{"formula": "cubic YSb(100) on cubic KCl(100), coincidence cell 2", "xc": "r2SCAN+rVV10 with HSE06 band edges", "remark": "this method failed a lab check: a barrier's change between two metals on one substrate", "n-type barrier height [eV]": 2.11, "p-type barrier height [eV]": 4.48}
{"formula": "P42/mnm TaO2(101) on R-3c Al2O3(0001), fit 4", "xc": "r2SCAN+rVV10 with HSE06 band edges", "remark": "this method failed a lab check: a barrier's change between two metals on one substrate", "n-type barrier height [eV]": 3.71, "p-type barrier height [eV]": 4.48}
{"formula": "orthorhombic AuSn4(110) on cubic NaBr(100), coincidence cell 2", "xc": "r2SCAN+rVV10 with HSE06 band edges", "remark": "this method failed a lab check: a barrier's change between two metals on one substrate", "n-type barrier height [eV]": 2.38, "p-type barrier height [eV]": 2.96}
{"formula": "film of Ni2Si on BeTe(001)", "xc": "r2SCAN with HSE06 band edges", "remark": "this method failed a lab check: a barrier's change between two contacts on one III–V crystal; this method failed a lab check: a barrier's change between two nitrides or other such compounds on Si or Ge", "n-type barrier height [eV]": 2.20, "p-type barrier height [eV]": 0.212}
{"formula": "tetragonal Ta2Ni(101) on wolframite-type ZnWO4(110)", "xc": "r2SCAN+rVV10 with HSE06 band edges", "remark": "this method failed a lab check: a barrier's change between two metals on one substrate", "n-type barrier height [eV]": 0.685, "p-type barrier height [eV]": 3.66}
{"formula": "R32 Ni3Se2(01-12) on I-42d CuAlS2(110)", "xc": "r2SCAN+rVV10 with HSE06 band edges", "remark": "this method failed a lab check: a barrier's change between two metals on one substrate", "n-type barrier height [eV]": 2.04, "p-type barrier height [eV]": 1.10}
{"formula": "full-Heusler Co2FeAl(111) on cubic C(111), coincidence cell 2", "xc": "r2SCAN+rVV10 with HSE06 band edges", "remark": "this method failed a lab check: a barrier's change between two metals on one substrate", "n-type barrier height [eV]": 3.99, "p-type barrier height [eV]": 1.32}
{"formula": "P63/mcm Ti5Si3(10-10) on Pna21 MgSiN2(010)", "xc": "r2SCAN+rVV10 with HSE06 band edges", "remark": "this method failed a lab check: a barrier's change between two metals on one substrate", "n-type barrier height [eV]": 2.58, "p-type barrier height [eV]": 3.00}